compound	symmetry	system	method	remark	result
hexagonal VN	P-6m2, no. 187	vacancy-mediated migration of Hf, on the V sublattice, in a pair with one V vacancy	PBEsol on r2SCAN geometries	not checked against measurements; a structure wasn't relaxed in its final electronic state; activation energies built on it missed their lab check	migration barrier (within the (001) plane) 2.95 eV; upper bound on the migration barrier (in all three dimensions) 3.09 eV; top of the highest hop in which the guest moves (above the lowest guest-vacancy pair) 2.20 eV
clean (110) surface of molybdenum	-	surface Mo atom (bonded to 10 Mo, and to Cl of the adsorbate; level with the adsorbate-free surface's top heavy atom; one of 9 alike) beside reacted GeCl4 (split into Ge (on Mo) and 4 × Cl (on Mo)), coverage = 0.89/nm2	r2SCAN+rVV10	other products may be lower	shortest bond length Mo-Mo 2.64 Å; longest bond length Mo-Mo 3.16 Å; bond length Mo-Cl (to the adsorbate) 2.56 Å
initially clean rutile SnO2(110) with 7.0 adsorbed HF molecules per nm²	-	removal of one surface atom as H2O(g), surface unit cell of 1.29 nm²	RPBE//r2SCAN+rVV10	not checked against measurements; an upper bound; sensitive to the slab's thickness	removal energy (at the easiest site found, with any ligands taken from the surface) 0.39 eV
trigonal Te	P3121	interstitial Pt	r2SCAN+rVV10	this charge state isn't settled	Bader charge of the Pt atom (defect charge +2) -0.41 e
AlN	-	complex formed by substitutional S on the N site and substitutional Ti on the Al site (S_N–Ti_Al), charge +1, spin 1/2, about Cs symmetry, nucleus: Ti with 4 N at 1.91 to 2.38 Å and 1 S at 2.36 Å, part of the defect and with the most spin	DD-PBE0 on HSE06 geometries	transition-metal guests' couplings missed their lab check; much of the isotropic part may be the PAW potential's error; the orbital term is left out, and may be large	isotropic ⁴⁷Ti hyperfine coupling a 37.5 MHz
amorphous In-Ga mixed oxide with a molar In-to-Ga ratio of 1:2	-	O atom (bonded to 2 In and 1 Ga; 2.80 Å from the defect) at interstitial H (charge -1; as H on metal; nearest metals Ga at 1.5 Å, Ga at 2.8 Å, Ga at 3.0 Å, Ga at 3.3 Å and In at 3.4 Å)	r2SCAN meta-GGA	such values missed their lab check; a learned potential made the glass; usually not the lowest form at this charge	quadrupole coupling C_Q of ¹⁷O 5.47 MHz; field-gradient asymmetry η 0.29
polar orthorhombic (Pca21) Hf0.75Zr0.25O2 with Y on 12.5% of the cation sites and compensating vacancies on 3.12% of the O sites	-	stress-free, one Hf21Zr7Y4O62 SQS, homogeneous ferroelectric reversal along the tetragonal-mediated path	r2SCAN+rVV10	-	mean travel of the anions relative to the cations 0.406 Å; effective charge of an anion over its travel -2.00 e
isolated Au(ads) on biaxially strained Rh(111) (ε = −1.5%, compressive)	-	-	r2SCAN+rVV10	this method missed its lab check on metal adatoms; the slab's magnetism may be an artefact	adsorption energy from the free atom (negative if bound) -3.431 eV
the reaction ScCp2Cl* → Sc(cyclo[CCHCHCHCH])CpCl* + H* on Al/Sc-terminated Al3Sc(111)	-	-	harmonic transition-state theory on optB88-vdW//rev-vdW-DF2	the same calculation in rev-vdW-DF2 missed its lab check on barriers; an adsorbate's ring lies on the surface, and has nearly left its metal	log10 of the backward rate constant in s⁻¹ (300 °C, per site at unit coverages) -0.2
H-covered Ge(111) surface, apart from the reacting sites	-	reaction Cl* + H* → HCl(g) (recombinative desorption) at two neighbouring top atoms (Ge-Cl and Sn-H), surface cell area 1.25 nm²	r2SCAN+rVV10	not checked against measurements; its electronic state is in doubt	reaction energy (to the adsorbed products, before desorption) 1.78 eV; desorption energy of the gaseous product 0.19 eV
(111) face of bare aluminum	-	ordered monolayer of the alcohol C18H38O (R-OH → RO* + ½ H2, R = octadecyl), 4.84 molecules per square nanometre, with 1 in the computational cell	rev-vdW-DF2	not checked against measurements; a thicker slab binds a little more weakly	reaction energy per molecule (from the uncoated surface and the gas, negative if favourable) -2.54 eV; reaction energy per area (from the uncoated surface and the gas, negative if favourable) -12.3 eV/nm²
diffusion of the pair of substitutional C and a vacancy on N sites along the Σ13 (510)[001] symmetric tilt grain boundary in rock-salt TiN	-	-	RPBE	not checked against measurements	migration barrier (along [001]) 2.52 eV; migration barrier (along [1-50]) 3.60 eV; migration barrier in the easiest direction minus the bulk's -1.61 eV; migration barrier in the easiest direction minus the bulk's, plus the segregation energy -1.73 eV
YAG (Al5Y3O12)	-	substitutional Ir on the Al site (Ir_Al), site 16a, first coordination shell 6 × O, average site–O distance 1.92 Å	r2SCAN with HSE06 band edges	spin-orbit coupling matters here, and is left out; less sure for a partly filled d or f shell; the host's gap may be too narrow	transition level above valence band (+2/+1) 1.61 eV; transition level below conduction band (+2/+1) 4.64 eV; transition level above valence band (+1/0) 2.71 eV; transition level below conduction band (+1/0) 3.55 eV
bare (111) surface of cubic bixbyite In2O3	-	Cl atom (in Cl3Zr; bonded to Zr, and to In of the surface; one of 2 alike) of reacted ZrCl4 (split into Cl3Zr (on In and O) and Cl (on In)), coverage = 0.56/nm2	r2SCAN+rVV10	other products may be lower	bond length Cl-Zr 2.51 Å; bond length Cl-In (to the surface) 2.75 Å; height above the adsorbate-free surface's top heavy atom 1.9 Å
zinc-blende InP	F-43m	Si on In's site next to a vacancy of In, charge -1, spin 1/2, about C1 symmetry, nucleus: In with 4 P at 2.55 to 2.57 Å, 2.56 Å from the atom with the most spin	r2SCAN on HSE06 geometries	the isotropic part lacks core polarization; in a test radical the isotropic part was over 25% off the all-electron value	isotropic ¹¹⁵In hyperfine coupling a -80.7 MHz; axial ¹¹⁵In hyperfine coupling b (A∥ = a + 2b) -1.51 MHz
gaseous Mg(NEtMe)(OH)	-	name: (ethylmethylamido)(hydroxo)magnesium	binary-encounter-Bethe (BEB) theory on G0W0 levels//ωB97X-D3(BJ)	not checked against measurements	total electron-impact ionization cross section at 8 eV 0.0634 Å²; total electron-impact ionization cross section at 10 eV 0.505 Å²; total electron-impact ionization cross section at 12 eV 1.22 Å²; total electron-impact ionization cross section at 15 eV 2.97 Å²; total electron-impact ionization cross section at 20 eV 6.59 Å²; total electron-impact ionization cross section at 30 eV 11.7 Å²
tetragonal TiSrO3	I4/mcm, no. 140	substitutional vanadium on the Ti site, charge -1, spin 1, about C1 symmetry, nucleus: Ti with 6 O at 1.85 to 2.04 Å, 3.87 Å from the atom with the most spin	HSE06 hybrid DFT	some of the distortion may be the host's own	net spin on the atom (in its Voronoi cell) 0.025 electrons; net d spin on the atom (in its PAW sphere) 0.025 electrons
Ru(0001), with a quarter layer of O in hcp hollows (2×2)	-	Cl atom (bonded to W; one of 2 alike) of intact adsorbed WCl5, coverage 0.99 per nm²	PBEsol ΔSCF on r2SCAN+rVV10 geometries	not checked against measurements	core-level Cl 2p3/2 binding-energy shift (relative to Cl bonded to H in gaseous HCl, after adding the adsorbate-free surface's work function) -4.45 eV
reaction Al(CH3CH(CH2)CH3)3* → Al(CH3CH(CH2)CH3)2* + CH3CH(CH2)CH3* on Al-terminated RuAl(100) precovered with 1.9 (EtCp) per nm²	-	1.61 nm² surface supercell	harmonic transition-state theory on r2SCAN+rVV10//rev-vdW-DF2	the same calculation in rev-vdW-DF2 missed its lab check on clean surfaces' barriers; the layer rearranges into a lower form than its reference; counts from the reactant's rearranged layer; the top may be too high, as its layer is in a higher form than the reactant's; the search may have missed a lower arrangement of the layer; may be too fast, as any rise to the separated fragments isn't counted	log10 of the forward rate constant in s⁻¹ (200 °C) -0.6; log10 of the forward rate constant in s⁻¹ (300 °C) 1.4; log10 of the forward rate constant in s⁻¹ (400 °C) 2.9
adsorbate-free (100) surface of Si0.5Ge0.5 with p(2×2)-ordered tilted dimers	-	O atom (bonded to C, and to Si of the surface) of intact adsorbed HCOOH, coverage = 0.82/nm2	HSE06 ΔSCF on r2SCAN+rVV10 geometries	not checked against measurements; one random arrangement of the alloy; less sure, as electrons probably drifted into a level that the hole pulls down	core-level O 1s binding-energy shift (relative to O bonded to C in gaseous HCOOH) -0.10 eV
TiSi	Pnma	Sc migration by the vacancy mechanism, on Ti's site, paired with a vacancy of Ti, axes b < c < a, rich limits set by the pure elements or spontaneous vacancies, ignoring other compounds	optB86b-vdW on r2SCAN geometries	the same calculation in r2SCAN missed its lab check; diffusion in real samples may be far faster	activation energy of diffusion with equilibrium vacancies (Ti-rich) 6.36 eV; activation energy of diffusion with equilibrium vacancies (Si-rich) 4.81 eV
gas-phase dissociative electron attachment e⁻ + Pt(MeCp)HMe2 → PtHMe2⁻ + MeCp	-	-	B2GP-PLYP-D3(BJ)//ωB97X-D3(BJ)	not checked against measurements	thermochemical threshold energy at 0 K 1.58 eV
decomposition of adsorbed Hf(NH3)I4 to adsorbed HfI4 and adsorbed NH3 on Hf/N-terminated HfN(100)	-	-	rev-vdW-DF2	this method missed its lab check; only an estimate, as no saddle converged	activation barrier from the adsorbed reactant 0.90 eV
formation of [Ru(SO4)2(OH)(H2O)3]²⁻(aq) and H⁺(aq) from [Ru(SO4)2(H2O)4]⁻(aq)	-	ligand, in any protonation state: sulfate	ωB97M-V/SMD//B3LYP-D4 with no outer waters and a literature proton hydration energy	this method missed its lab check; the method's mean absolute error on like measurements is 4.1 log units	pKa at 25 °C 1.8; standard Gibbs energy of reaction at 25 °C 10.5 kJ/mol
AbBcBbA BcCaCcB to AbBcBbA CaAbAaC sliding transition of a parallel MoSi2N4 bilayer	-	biaxial strain ε = -4%, site order: bottom to top, uppercase = anion	DFT-LDA	the same calculation in r2SCAN+rVV10 missed its lab check	width of a shear domain wall (Frenkel-Kontorova model) 9.55 nm
gaseous BF(OH)2	-	name: fluorodihydroxyborane	G0W0@ωB97X-D3(BJ)//ωB97X-D3(BJ)	not checked against measurements	binding energy of occupied level 9 (counted from the highest, with levels of like energy grouped) 20.4 eV; binding energy of occupied level 10 (counted from the highest, with levels of like energy grouped) 32.5 eV; binding energy of occupied level 11 (counted from the highest, with levels of like energy grouped) 33.2 eV; binding energy of occupied level 12 (counted from the highest, with levels of like energy grouped) 37.9 eV
interstitial H in amorphous In-Hf-Zn oxide (In:Hf:Zn = 3:1:2)	-	-	HSE06 + transition-state theory with r2SCAN prefactors	a learned potential made the glass; the activation energy is too high, to judge by measurements on In-Ga-Zn oxides	standard deviation over samples of the activation energy of the defect's diffusivity (charge +1, 100 to 400 °C) 0.20 eV
MgO	Fm-3m	N on O's site next to Ti on Mg's site, charge -1, spin 1, about C2 symmetry, nucleus: O with 6 Mg at 2.06 to 2.14 Å, 4.71 Å from the atom with the most spin, mean of 2 alike	DD-PBE0 on HSE06 geometries	-	isotropic ¹⁷O hyperfine coupling a -0.76 MHz; axial ¹⁷O hyperfine coupling b (A∥ = a + 2b) -0.15 MHz; quadrupole coupling eQVzz/h of ¹⁷O 0.46 MHz; net spin on the atom (in its Voronoi cell) 0.001 electrons
amorphous In-Ga-Zn-O (In:Ga:Zn = 2:1:2)	-	In atom (bonded to 5 O; 2.97 Å from the defect) at an O vacancy holding one H (charge +1; as H on metal; the missing O was bonded to 1 In, 1 Ga and 1 Zn; nearest metals Ga at 1.9 Å, Zn at 2.2 Å, Zn at 2.7 Å, In at 3.0 Å and Ga at 3.7 Å)	HSE06 on r2SCAN geometries	such values missed their lab check, which had only other elements; a learned potential made the glass	quadrupole coupling C_Q of ¹¹⁵In 205 MHz
(110) face of bare niobium	-	ordered monolayer of the phosphonic acid C4H11O3P (R-PO(OH)2 → RPO3H* + ½ H2, R = butyl), 3.72 molecules per square nanometre, with 2 in the computational cell	optB88-vdW on rev-vdW-DF2 geometries	not checked against measurements	reaction energy per molecule (from the uncoated surface and the gas, negative if favourable) -3.60 eV
AlH3(N(CH3)3) adsorbed on Al/Ni-terminated NiAl(110) precovered with 1.2 iPr-dad per nm²	-	1.64 nm² cell, iPr-dad: 1,4-diisopropyl-1,4-diazabutadiene	r2SCAN+rVV10//rev-vdW-DF2	the same calculation in rev-vdW-DF2 missed its lab check on clean surfaces; the clean surface's cell may differ in width	change in adsorption energy from the clean surface (positive if weaker) 0.09 eV
tetragonal ZrAl3	I4/mmm, no. 139	unsupported (001) film with a thickness of 1.08 nm, made, D0_23, 7-layer slab, both surfaces Al-terminated, cut 2.14 Å above the underlying Al/Zr layer, T = 300 K, transport along [010]	r2SCAN meta-GGA	not checked against measurements	ballistic conductance per width 7.77 G₀/nm; ballistic conductance per cross-sectional area 0.559 ×10¹⁵ S/m²; ratio to the bulk's ballistic conductance per area 1.29; ratio to the bulk's conductivity (at the same constant relaxation time) 1.19